Q: What does r2SCAN+U give for gamma-copper pyrovanadate?
A: The E_form is -1.78 eV per atom.

Q: What does DFT-r2SCAN give for Sr3IrO6 (P21/c)?
A: The E_form is -2.29 eV per atom.